Simulation summary

[r2SCAN+rVV10 with HSE06 band edges] orthorhombic Bi2S3(100) with a cubic GaAs(110) overlayer: hole barrier from the film into the substrate = 1.55 eV, electron barrier from the substrate into the film = 1.23 eV
[r2SCAN+rVV10 with HSE06 band edges] tetragonal SnO2(101) with a trigonal GaPO4(10-10) overlayer: hole barrier from the film into the substrate = -1.21 eV, electron barrier from the substrate into the film = 2.65 eV